DFT results

ordered NiGe0.5Si0.5 (P21/m), indium atom occupying a silicon lattice site, 1 out of 8
functional: PBEsol
density of electronic states g(E) within roughly 0.4 eV on either side of the Fermi level: 0.293 states/eV per atom

ordered Hf0.8Zr0.2N (C2/m), carbon atom occupying a nitrogen lattice site (site 3 of 3), 1 out of 15
functional: PBEsol
density of electronic states g(E) within roughly 0.4 eV on either side of the Fermi level: 0.292 states/eV per atom

RuCoAl2 (R-3m), Sn substituting for Al (next to 2 Co and 6 Ru), 25% Sn
functional: AM05
density of electronic states g(E) within roughly 0.4 eV on either side of the Fermi level: 0.337 states/eV per atom

NbSe2 (P63/mmc), neutral Nb interstitial, 36-atom cell
functional: PBE+D3(BJ)
density of electronic states g(E) within roughly 0.4 eV on either side of the Fermi level: 0.567 states/eV per atom

Zr8N5 (P-4m2)
functional: PBEsol
density of electronic states g(E) within roughly 0.4 eV on either side of the Fermi level: 0.480 states/eV per atom

Pt5Au3 (I4/mmm), neutral platinum on the gold site (next to 4 Au and 8 Pt), 32-atom simulation cell
functional: PBE
density of electronic states g(E) within roughly 0.4 eV on either side of the Fermi level: 0.978 states/eV per atom

L21 Ni2MnSn
functional: WC
density of electronic states g(E) within roughly 0.4 eV on either side of the Fermi level: 0.656 states/eV per atom
spin polarization around the Fermi energy: -25.97 %
highest spin magnetic moment among all atomic sites: 3.427 μ_B

MgZn2-type ScRu2, neutral vacant ruthenium site (site 1 of 2), 36-atom simulation cell
functional: PBE
density of electronic states g(E) within roughly 0.4 eV on either side of the Fermi level: 1.042 states/eV per atom

BaSr3 (Fm-3m)
functional: r2SCAN
density of electronic states g(E) within roughly 0.4 eV on either side of the Fermi level: 1.409 states/eV per atom

Ba2MnFeO6 (P4/mmm), F substituting for O (next to 2 Mn), 4.17% F
functional: PBEsol
density of electronic states g(E) within roughly 0.4 eV on either side of the Fermi level: 0.324 states/eV per atom
spin polarization around the Fermi energy: 31.16 %
net magnetic moment of the simulation cell (spin only): 27.59 μ_B
highest spin magnetic moment among all atomic sites: 2.776 μ_B

ordered TiSi0.5Ge1.5 (P2/c)
functional: LAK
density of electronic states g(E) within roughly 0.4 eV on either side of the Fermi level: 0.347 states/eV per atom

ordered Zr0.5Ti0.5 (C2/m)
functional: LAK
density of electronic states g(E) within roughly 0.4 eV on either side of the Fermi level: 1.058 states/eV per atom